Relaxed structures from a DFT study of these cases:
- a Ga vacancy with added H near the interface of amorphous HfO2 on amorphous InGaZnO4
- a Ga vacancy near the interface of amorphous HfO2 on amorphous InGaZnO4

They can include metastable forms and reference structures, such as a clean host or a free molecule. Learned potentials proposed many of the starting structures, and made any amorphous part.

A periodic cell (Ga19Hf40In20O160Zn20, charge +3, net moment 2 μB), relaxed in HSE06:
259
Lattice="11 0 0 0 11 0 0 0 26.3517" pbc="T T T"
O 8.045 1.216 0.009
O 6.115 8.598 0.086
O 4.421 5.963 0.289
In 1.72 9.512 0.298
O 5.237 0.306 0.503
O 3.465 8.493 0.611
Ga 0.798 4.425 0.703
O 10.323 5.67 0.73
In 9.7 2.112 0.988
Zn 5.173 2.213 1.051
O 0.148 8.03 1.202
O 7.223 5.555 1.478
O 7.771 9.925 1.46
Zn 6.929 7.584 1.561
In 4.887 9.761 1.813
O 1.803 5.496 1.925
In 1.915 1.17 1.996
O 0.664 2.887 1.951
In 3.607 6.775 1.991
In 9.71 9.498 2.004
O 0.776 10.368 1.963
Zn 7.301 0.725 2.05
Ga 9.017 5.596 2.1
O 3.614 2.37 2.308
O 6.561 2.531 2.427
O 8.65 7.46 2.459
O 9.187 3.786 2.601
Zn 6.164 4.369 2.592
Ga 0.679 6.883 2.588
O 5.278 7.902 2.717
O 9.222 1.013 2.79
O 3.277 10.664 2.826
Zn 3.011 4.08 2.928
O 4.607 5.219 3.234
O 2.089 7.892 3.165
O 5.89 10.986 3.383
O 10.433 5.985 3.614
Ga 1.834 9.723 3.605
Zn 4.345 1.195 3.766
In 0.011 3.885 3.784
Zn 8.131 2.57 3.854
O 10.119 9.253 4.039
O 1.209 0.584 4.202
O 1.905 4.122 4.509
In 5.58 6.988 4.56
In 8.888 7.554 4.635
In 10.149 0.313 4.669
O 7.323 5.888 4.921
O 7.02 8.533 4.931
Ga 6.709 10.297 4.871
O 10.148 2.643 5.179
O 6.875 3.046 5.245
O 8.136 0.43 5.345
O 3.749 6.416 5.387
O 2.399 9.451 5.364
O 3.731 2.07 5.494
In 3.414 4.356 5.853
In 2.02 0.507 6.151
Zn 5.495 2.006 6.216
Ga 7.057 4.574 6.193
Ga 2.931 7.876 6.15
O 5.67 10.974 6.253
O 0.012 10.532 6.548
O 9.684 7.386 6.567
Ga 10.609 3.039 6.926
O 4.625 8.309 6.865
Zn 0.16 8.613 6.941
Ga 7.803 0.872 7.117
O 5.377 4.789 7.058
O 1.64 7.389 7.33
O 1.004 1.89 7.449
Ga 4.702 10.02 7.485
O 8.211 4.727 7.624
O 10.911 4.741 7.572
O 9.236 2.052 7.732
Ga 9.525 6.015 7.745
Zn 5.429 6.796 7.699
O 2.899 4.318 7.846
O 2.969 10.57 7.814
O 6.542 2.01 7.855
O 8.411 10.436 8.075
Zn 1.534 5.68 8.281
In 10.384 0.256 8.393
O 7.032 7.206 8.693
Zn 2.188 2.668 8.751
Ga 4.655 4.261 8.856
In 7.995 3.187 9.112
O 0.375 9.319 9.052
O 5.556 10.238 9.072
O 4.469 6.125 9.331
In 7.331 9.146 9.259
O 4.109 2.561 9.409
Ga 2.168 9.853 9.36
Zn 5.599 1.185 9.545
O 9.836 6.696 9.504
O 6.261 4.316 10.031
O 10.04 0.989 10.209
O 3.329 8.659 10.168
O 1.889 5.729 10.26
Ga 10.396 8.349 10.289
O 2.042 0.274 10.425
O 7.254 1.751 10.438
O 1.402 2.834 10.504
In 6.261 6.408 10.52
Ga 3.257 6.86 10.569
O 8.854 9.27 10.772
O 8.989 3.91 10.912
Ga 9.393 5.671 11.01
O 6.128 8.543 11.092
Ga 4.65 9.739 11.194
O 4.864 0.554 11.316
Zn 0.566 1.105 11.347
In 3.258 1.816 11.365
In 8.568 0.537 11.531
Ga 1.45 4.369 11.527
Zn 6.751 3.196 11.725
O 7.92 6.491 11.806
O 0.348 7.862 11.798
O 10.948 5.719 12.019
O 4.389 6.43 12.061
O 3.205 3.832 12.179
In 7.68 8.561 12.604
O 3.915 9.338 12.824
O 10.366 0.853 12.923
O 7.382 10.572 12.921
O 7.842 2.118 13.032
In 9.572 3.206 12.951
O 0.604 3.43 12.967
O 2.304 1.065 13.114
Ga 4.333 4.859 13.1
O 6.107 4.233 13.29
Zn 4.615 7.771 13.538
Hf 10.687 6.877 13.746
O 9.461 8.403 13.7
O 9.125 5.091 13.877
Zn 7.298 5.853 13.868
Zn 2.853 10.373 13.938
Zn 10.117 10.231 14.029
O 6.561 7.649 14.153
O 1.709 5.728 14.278
Hf 1.152 2.054 14.368
Hf 7.095 0.816 14.525
O 1.156 8.056 14.546
O 0.945 9.465 14.599
O 4.441 5.048 14.92
O 5.313 1.786 15.201
O 10.257 2.812 15.155
O 8.694 10.924 15.349
O 4.27 7.663 15.41
Hf 5.907 3.677 15.534
O 1.957 5.752 15.543
O 5.965 10.391 15.511
O 2.324 2.898 15.634
O 0.417 0.646 15.672
O 10.385 6.227 15.713
O 7.788 2.494 15.768
O 2.971 10.757 15.844
Hf 9.364 4.495 15.905
O 7.287 5.188 15.925
Hf 5.965 8.486 16.154
Hf 9.594 1.306 16.442
Hf 3.895 6.098 16.624
Hf 1.156 10.02 16.718
Hf 4.644 0.444 16.754
O 7.772 8.034 16.889
O 4.75 4.048 17.174
O 0.281 4.246 17.219
O 10.889 8.386 17.202
Hf 0.694 6.52 17.25
O 2.498 7.67 17.305
Hf 2.186 3.342 17.513
O 5.459 6.924 17.53
O 4.912 9.596 17.722
O 10.416 10.767 17.726
O 8.924 4.815 17.804
Hf 7.345 6.068 17.982
O 5.994 1.305 18.102
O 3.56 1.883 18.106
O 2.45 5.302 18.149
Hf 9.117 8.953 18.138
O 9.457 2.13 18.248
O 2.285 10.369 18.335
O 8.05 10.589 18.672
O 1.175 2.263 18.843
Hf 3.453 8.622 18.905
Hf 5.369 3.131 19.075
Hf 10.36 3.84 19.108
O 6.403 4.841 19.13
O 10.95 6.129 19.128
O 8.441 7.278 19.191
Hf 9.881 0.575 19.631
Hf 2.694 0.899 19.738
O 1.622 8.108 19.745
Hf 6.643 0.484 19.931
O 3.864 6.893 20.031
O 10.03 9.285 19.969
O 7.037 2.494 20.195
Hf 1.782 6.094 20.236
O 8.983 4.743 20.334
O 4.72 1.413 20.395
O 3.509 9.988 20.475
O 0.755 0.253 20.588
O 10.041 2.361 20.645
O 0.815 4.278 20.646
O 4.378 3.96 20.671
Hf 9.487 6.613 20.838
O 8.401 0.354 21.05
Hf 0.717 9.28 21.126
O 2.472 2.092 21.432
O 6.212 10.025 21.407
Hf 7.768 3.74 21.633
Hf 4.619 5.795 21.679
O 0.29 7.126 21.663
O 8.205 7.863 21.805
Hf 0.605 2.543 21.857
O 6.596 5.388 22.011
O 2.559 5.995 22.076
Hf 4.313 2.483 22.301
Hf 4.334 9.524 22.312
Hf 8.115 9.8 22.343
O 2.236 8.879 22.525
O 10.249 9.573 22.63
O 8.986 5.555 22.688
O 5.092 7.59 22.745
O 6.37 2.62 22.849
O 4.247 0.445 22.874
O 8.993 2.933 23.083
O 4.238 4.395 23.18
O 0.671 0.989 23.449
Hf 7.359 6.819 23.406
Hf 1.609 7.156 23.416
O 0.589 3.595 23.547
O 8.649 0.168 23.977
O 7.27 8.868 24.002
O 3.342 2.27 24.32
Hf 9.79 4.527 24.283
Hf 7.6 2.028 24.395
Hf 10.542 10.537 24.402
O 0.175 6.174 24.505
O 4.115 9.48 24.477
O 6.248 0.491 24.608
O 3.046 6.551 24.625
O 5.944 6.109 24.715
Hf 4.248 0.451 24.947
O 0.744 8.771 24.928
Hf 1.284 2.167 25.008
O 8.619 6.512 25.034
Hf 3.919 4.534 25.16
O 8.146 3.802 25.264
Hf 4.668 7.629 25.266
Hf 7.413 10.139 25.737
Hf 10.233 7.389 25.796
O 9.371 9.313 25.797
O 5.401 3.403 25.917
O 10.69 3.355 25.889
O 10.95 0.818 25.965
O 2.215 3.859 26.006
Zn 6.786 4.912 26.053
O 2.481 0.539 26.171

A periodic cell (Ga19Hf40In20O160Zn20, charge +2, net moment 1 μB), relaxed in HSE06:
259
Lattice="11 0 0 0 11 0 0 0 26.3517" pbc="T T T"
O 8.032 1.201 0.013
O 6.117 8.532 0.151
In 1.742 9.422 0.302
O 4.389 5.885 0.39
O 5.263 0.234 0.489
Ga 0.788 4.418 0.692
O 10.292 5.648 0.744
O 3.467 8.393 0.683
In 9.688 2.113 0.988
Zn 5.234 2.175 1.062
O 0.151 7.999 1.19
O 7.744 9.917 1.482
O 7.157 5.462 1.637
Zn 6.913 7.496 1.622
In 4.908 9.692 1.817
In 1.895 1.111 1.918
O 0.701 2.877 1.941
O 0.769 10.325 1.924
O 1.776 5.459 1.951
In 9.706 9.52 1.976
Zn 7.32 0.713 2.055
Ga 8.991 5.56 2.122
O 3.618 2.265 2.235
In 3.631 6.659 2.166
O 6.62 2.491 2.419
O 8.666 7.447 2.437
O 9.214 3.744 2.607
Ga 0.661 6.866 2.577
O 9.284 0.938 2.751
O 5.288 7.844 2.803
O 3.26 10.59 2.76
Zn 2.926 3.91 2.878
Zn 6.184 4.277 2.953
O 2.056 7.864 3.195
O 4.481 4.989 3.434
O 5.866 10.955 3.379
O 10.418 5.978 3.628
Ga 1.804 9.706 3.582
Zn 4.272 1.09 3.737
In 0.033 3.886 3.771
Zn 8.202 2.511 3.927
O 10.193 9.255 4.01
O 1.221 0.598 4.148
O 1.911 4.068 4.531
In 8.985 7.568 4.625
In 10.2 0.309 4.665
In 5.667 7.31 4.774
Ga 6.798 10.435 4.846
O 7.327 6.049 4.946
O 7.203 8.703 4.947
O 6.769 3.266 5.08
O 10.123 2.689 5.167
O 8.172 0.641 5.283
O 3.751 6.636 5.256
O 2.464 9.548 5.323
O 3.737 1.918 5.444
In 3.513 4.597 5.675
In 2.068 0.57 6.113
Zn 5.49 2.109 6.145
Ga 7.076 4.694 6.175
Ga 2.947 8.008 6.155
O 5.835 0.062 6.299
O 0.044 10.572 6.545
O 9.739 7.423 6.577
O 4.741 8.395 6.77
Ga 10.616 3.095 6.912
O 5.399 4.953 7
Zn 0.167 8.664 7.036
Ga 7.785 0.922 7.118
O 1.013 1.935 7.402
O 1.709 7.472 7.353
Ga 4.773 10.108 7.466
O 8.249 4.782 7.584
O 10.942 4.789 7.575
O 9.243 2.107 7.714
O 2.962 4.399 7.697
O 6.556 2.15 7.774
Ga 9.563 6.072 7.779
Zn 5.449 6.898 7.754
O 3.015 10.562 7.785
O 8.447 10.488 8.028
Zn 1.585 5.721 8.256
In 10.417 0.338 8.396
Zn 2.228 2.762 8.645
O 7.069 7.264 8.702
Ga 4.666 4.332 8.79
O 5.624 10.306 9.043
In 7.998 3.241 9.088
O 0.384 9.377 9.057
O 4.123 2.625 9.335
O 4.463 6.193 9.316
In 7.385 9.205 9.266
Ga 2.189 9.901 9.354
Zn 5.597 1.253 9.53
O 9.883 6.778 9.52
O 6.248 4.373 9.972
O 10.028 1.109 10.194
O 1.869 5.799 10.239
O 3.347 8.713 10.178
O 2.002 0.353 10.361
O 7.253 1.784 10.409
O 1.435 2.907 10.383
Ga 10.461 8.453 10.403
In 6.279 6.441 10.527
Ga 3.247 6.906 10.572
O 8.855 9.362 10.779
O 8.91 3.99 10.871
Ga 9.442 5.731 10.996
O 6.134 8.574 11.081
Ga 4.67 9.771 11.223
O 4.823 0.591 11.262
In 3.22 1.861 11.316
Zn 0.547 1.167 11.355
In 8.595 0.567 11.546
Ga 1.401 4.379 11.482
Zn 6.791 3.226 11.706
O 7.948 6.545 11.792
O 0.267 8.055 11.927
O 10.906 5.469 12.091
O 4.381 6.443 12.054
O 3.157 3.861 12.161
In 7.683 8.588 12.615
O 0.594 3.155 12.809
O 10.388 0.688 12.91
In 9.58 3.337 12.898
O 3.957 9.357 12.851
O 7.323 10.6 12.89
O 7.908 2.134 13.013
O 2.365 1.045 13.107
Ga 4.312 4.857 13.084
O 6.09 4.233 13.255
Zn 4.594 7.759 13.549
Hf 10.787 6.972 13.591
O 9.374 8.342 13.815
O 9.034 5.08 13.896
Zn 7.281 5.89 13.876
Zn 10.132 10.125 13.996
Zn 2.856 10.361 13.954
O 6.53 7.664 14.151
Hf 1.132 1.962 14.34
O 1.738 5.693 14.256
Hf 7.099 0.816 14.505
O 1.23 8.02 14.603
O 0.982 9.426 14.629
O 4.443 5.038 14.908
O 10.265 2.817 15.135
O 5.314 1.776 15.195
O 8.683 10.928 15.337
O 4.255 7.646 15.423
Hf 5.915 3.673 15.514
O 1.967 5.718 15.524
O 5.974 10.384 15.518
O 2.272 2.866 15.616
O 0.392 0.608 15.681
O 10.421 6.206 15.66
O 7.782 2.49 15.758
Hf 9.373 4.516 15.877
O 7.263 5.191 15.943
O 2.96 10.756 15.869
Hf 5.954 8.474 16.156
Hf 9.578 1.314 16.418
Hf 3.891 6.067 16.627
Hf 4.651 0.436 16.743
Hf 1.134 10.002 16.733
O 7.753 8.017 16.906
O 4.765 4.023 17.163
O 0.265 4.223 17.225
Hf 0.678 6.492 17.209
O 10.878 8.363 17.211
O 2.49 7.631 17.326
Hf 2.156 3.302 17.495
O 5.441 6.912 17.543
O 4.896 9.584 17.724
O 10.388 10.746 17.733
O 8.915 4.809 17.795
Hf 7.326 6.045 17.986
O 5.987 1.28 18.115
O 3.551 1.866 18.113
O 2.447 5.254 18.135
Hf 9.107 8.928 18.146
O 9.44 2.108 18.248
O 2.264 10.335 18.357
O 8.033 10.555 18.698
O 1.157 2.22 18.843
Hf 3.445 8.596 18.904
Hf 5.357 3.104 19.071
Hf 10.332 3.829 19.1
O 6.386 4.82 19.146
O 10.944 6.114 19.118
O 8.418 7.258 19.206
Hf 9.863 0.557 19.63
Hf 2.683 0.87 19.738
O 1.619 8.092 19.774
Hf 6.63 0.456 19.948
O 3.846 6.85 20.023
O 10.021 9.246 19.985
O 7.025 2.467 20.201
Hf 1.766 6.073 20.217
O 8.967 4.732 20.342
O 4.706 1.379 20.404
O 3.513 9.95 20.49
O 0.735 0.231 20.6
O 0.801 4.252 20.637
O 10.011 2.347 20.652
O 4.367 3.917 20.678
Hf 9.465 6.605 20.851
O 8.392 0.326 21.067
Hf 0.699 9.256 21.145
O 2.458 2.061 21.437
O 6.201 10.005 21.433
Hf 7.755 3.713 21.639
Hf 4.6 5.755 21.668
O 0.27 7.102 21.68
Hf 0.59 2.525 21.842
O 8.183 7.842 21.84
O 6.572 5.342 22.036
O 2.543 5.964 22.07
Hf 4.298 2.445 22.307
Hf 4.328 9.47 22.326
Hf 8.097 9.784 22.374
O 2.231 8.837 22.546
O 8.954 5.536 22.699
O 5.121 7.539 22.707
O 10.231 9.554 22.655
O 6.346 2.588 22.849
O 4.214 0.393 22.89
O 8.953 2.919 23.115
O 4.217 4.362 23.187
O 0.649 0.968 23.448
Hf 7.3 6.793 23.424
Hf 1.601 7.111 23.423
O 0.559 3.572 23.539
O 8.631 0.151 24.001
O 7.244 8.847 24.036
O 3.33 2.238 24.331
Hf 9.748 4.519 24.299
Hf 7.559 2.027 24.423
Hf 10.525 10.526 24.424
O 0.154 6.15 24.522
O 4.124 9.414 24.516
O 6.232 0.468 24.601
O 3.04 6.509 24.648
O 5.906 6.065 24.788
O 0.724 8.744 24.934
Hf 4.232 0.404 24.953
Hf 1.264 2.162 24.988
O 8.588 6.495 25.047
Hf 3.933 4.489 25.172
O 8.116 3.802 25.303
Hf 4.63 7.572 25.379
Hf 10.204 7.371 25.804
O 9.356 9.31 25.836
Hf 7.375 10.124 25.76
O 5.418 3.327 25.888
O 10.677 3.353 25.888
O 10.941 0.832 25.97
O 2.205 3.844 25.996
O 2.467 0.461 26.149
Zn 6.745 4.862 26.178

A periodic cell (Ga19Hf40In20O160Zn20, charge -2, net moment 1 μB), relaxed in HSE06:
259
Lattice="11 0 0 0 11 0 0 0 26.3517" pbc="T T T"
O 7.889 1.08 0.058
O 6.058 8.422 0.109
In 1.721 9.328 0.239
O 4.375 5.739 0.429
O 5.185 0.106 0.477
Ga 0.874 4.342 0.712
O 3.436 8.291 0.663
In 9.558 2.144 0.896
O 10.399 5.62 0.889
Zn 5.238 2.043 1.01
O 0.193 7.986 1.122
O 7.668 9.802 1.513
Zn 6.981 7.493 1.585
O 7.192 5.421 1.694
In 4.848 9.578 1.806
In 1.888 1.051 1.911
In 9.705 9.544 1.869
O 0.75 10.305 1.856
O 0.776 2.859 1.992
O 1.854 5.383 1.967
Zn 7.28 0.613 2.064
O 3.65 2.164 2.206
Ga 9.007 5.525 2.229
In 3.647 6.618 2.196
O 8.78 7.458 2.321
O 6.614 2.43 2.386
Ga 0.655 6.775 2.453
O 9.244 3.68 2.633
O 9.264 0.894 2.665
O 5.364 7.765 2.773
O 3.212 10.46 2.809
Zn 2.959 3.792 2.908
Zn 6.212 4.226 2.957
O 1.986 7.839 3.101
O 5.862 10.854 3.393
O 4.504 4.912 3.466
O 10.474 5.942 3.63
Ga 1.644 9.631 3.564
Zn 4.245 0.939 3.713
In 0.11 3.863 3.792
Zn 8.169 2.472 3.865
O 10.297 9.309 3.922
O 1.22 0.643 4.088
O 7.676 6.014 4.55
In 9.13 7.612 4.541
In 10.2 0.383 4.603
O 1.996 4.059 4.582
In 5.807 7.221 4.745
O 3.698 6.887 4.929
Ga 6.848 10.409 4.853
O 6.778 3.326 5.026
O 7.298 8.68 4.969
O 8.181 0.704 5.237
O 10.201 2.696 5.21
O 3.752 1.719 5.395
O 2.098 9.478 5.397
In 3.632 4.899 5.549
Ga 7.272 4.849 5.924
In 2.019 0.638 6.09
Zn 5.434 2.192 6.086
Ga 3.018 8.071 6.117
O 5.971 0.124 6.316
O 5.65 5.666 6.301
O 9.913 7.512 6.483
O 10.976 10.754 6.485
O 4.771 8.516 6.705
Zn 0.373 8.791 6.855
Ga 10.632 3.116 6.965
Ga 7.736 0.998 7.107
O 1.836 7.44 7.341
O 8.325 4.92 7.433
O 3.303 4.543 7.55
O 0.039 4.821 7.52
Ga 4.865 10.188 7.471
O 1.009 1.974 7.566
O 6.494 2.285 7.704
Ga 9.717 6.17 7.696
Zn 5.602 7.026 7.723
O 3.109 10.694 7.686
O 9.203 2.195 7.767
O 8.453 10.594 8.044
Zn 1.749 5.644 8.116
In 10.387 0.411 8.414
O 7.22 7.341 8.691
O 0.56 9.557 8.823
In 7.825 3.465 8.979
O 5.743 10.47 9.017
Zn 2.037 2.324 9.142
O 4.547 6.469 9.226
Ga 4.226 4.553 9.251
In 7.513 9.261 9.319
Ga 2.334 10.036 9.277
O 10.146 6.825 9.404
Zn 5.522 1.42 9.512
O 3.959 2.715 9.541
O 6.12 4.502 9.999
O 3.586 8.952 10.047
O 2.471 5.362 10.086
O 2.153 0.566 10.205
O 7.227 1.935 10.316
Ga 10.852 8.572 10.267
O 10.111 0.923 10.364
Ga 3.244 7.13 10.499
O 9.02 4.025 10.642
In 6.36 6.614 10.557
O 9.134 9.183 10.713
Ga 9.617 5.769 10.833
O 1.399 7.585 10.839
O 1.356 2.821 10.914
O 6.369 8.758 11.059
Ga 4.862 9.861 11.164
O 4.977 0.685 11.311
Zn 0.651 0.587 11.546
In 8.43 0.662 11.466
In 3.336 1.874 11.581
Zn 6.855 3.342 11.742
Ga 1.704 4.446 11.652
O 8.157 6.493 11.663
O 0.682 9.59 11.663
O 0.026 5.287 11.899
O 4.561 6.706 11.857
O 3.455 3.92 12.213
In 9.941 3.241 12.495
In 8.563 8.53 12.699
O 4.21 9.413 12.834
O 8.011 2.188 12.902
Ga 4.457 5.226 12.912
O 7.789 10.508 13.015
O 10.795 1.47 13.077
Zn 1.072 8.4 13.085
O 6.186 4.523 13.157
O 2.588 0.968 13.298
O 10.309 7.521 13.383
O 2.047 6.642 13.494
Zn 5.509 8.277 13.52
O 1.051 3.876 13.583
Zn 7.771 5.815 13.72
O 7.185 7.628 13.894
O 9.378 4.633 13.971
Hf 0.221 5.784 14.096
Zn 3.257 10.319 14.195
Hf 1.305 2.017 14.443
Hf 7.397 0.879 14.626
O 4.298 5.507 14.745
O 1.866 8.863 14.847
O 5.607 2.243 15.063
Hf 2.985 7.109 15.287
Hf 5.713 4.212 15.38
O 4.703 8.199 15.359
O 8.743 10.812 15.542
O 0.668 0.343 15.618
O 8.4 2.364 15.664
O 7.359 5.206 15.703
O 5.981 10.819 15.736
O 2.796 2.554 15.827
O 1.66 5.63 15.848
O 10.99 2.78 15.885
O 10.219 5.995 15.907
O 3.313 10.729 16.102
Hf 9.221 4.215 16.155
Hf 9.919 1.053 16.483
Hf 4.489 1.259 16.508
Hf 1.291 9.736 16.71
Hf 5.835 9.03 16.788
O 7.508 8.026 16.941
O 2.402 7.81 17.184
O 10.802 8.233 17.151
O 5.398 4.26 17.324
Hf 1.738 3.313 17.446
Hf 0.601 6.385 17.428
O 10.893 4.311 17.638
O 10.427 10.562 17.844
O 5.101 7.392 17.927
O 5.826 1.452 18.047
O 8.334 4.581 17.953
Hf 6.762 6.075 18.104
Hf 9.04 8.743 18.12
O 9.341 1.953 18.263
O 3.46 2.275 18.251
O 2.233 10.231 18.383
O 5.089 9.899 18.546
O 2.107 5.098 18.559
O 7.93 10.368 18.603
O 1.035 1.983 18.702
Hf 3.533 8.479 19.001
Hf 5.206 3.203 19.13
O 8.13 7.146 19.176
Hf 9.818 3.76 19.27
O 10.604 6.086 19.321
Hf 9.644 0.43 19.608
Hf 6.294 0.237 19.738
Hf 2.542 0.832 19.668
O 5.846 5.266 19.679
O 1.675 7.741 19.72
O 9.975 8.845 19.989
O 6.824 2.493 20.165
O 4.538 1.264 20.375
Hf 1.383 5.724 20.356
O 8.651 4.768 20.543
O 0.48 0.15 20.613
O 2.977 9.906 20.633
O 9.676 2.198 20.738
O 0.417 4.008 20.742
O 4.265 7.585 20.665
O 4.164 3.82 20.785
O 8.1 0.166 20.931
Hf 9.265 6.699 20.877
Hf 0.796 9.098 21.022
O 2.261 1.968 21.396
O 5.98 9.911 21.452
Hf 4.679 5.708 21.564
Hf 7.528 3.543 21.711
Hf 0.364 2.218 21.847
O 0.165 7.001 21.755
O 7.905 7.819 21.858
O 2.553 5.907 21.976
Hf 4.179 9.213 22.24
Hf 4.118 2.319 22.304
O 6.511 5.207 22.276
Hf 7.899 9.77 22.381
O 2.07 8.67 22.609
O 10.057 9.538 22.586
O 4.037 0.218 22.845
O 6.158 2.424 22.881
O 8.948 5.64 22.87
O 5.089 7.384 23.093
O 8.709 2.89 23.23
O 4.151 4.274 23.206
Hf 1.538 6.937 23.419
O 0.597 0.807 23.456
O 0.387 3.372 23.518
Hf 7.249 6.725 23.55
O 8.505 0.117 24.019
O 7.252 8.767 24.114
O 3.248 2.106 24.294
Hf 9.688 4.417 24.319
Hf 10.396 10.41 24.366
O 3.964 9.268 24.505
O 6.118 0.32 24.584
Hf 7.317 1.997 24.556
O 0.102 6.016 24.594
O 2.963 6.338 24.692
Hf 4.122 0.24 24.865
O 5.894 5.848 24.888
O 0.616 8.639 24.899
Hf 1.192 2.064 24.989
Hf 3.994 4.365 25.162
O 8.493 6.377 25.261
Hf 4.583 7.427 25.307
O 8.22 3.625 25.56
O 5.55 3.092 25.749
Hf 7.285 10.033 25.778
O 10.796 0.81 25.922
O 10.729 3.344 25.936
Hf 10.163 7.277 25.851
O 9.305 9.252 25.892
O 2.248 3.698 25.989
O 2.378 0.379 26.12
Zn 6.837 4.816 26.246
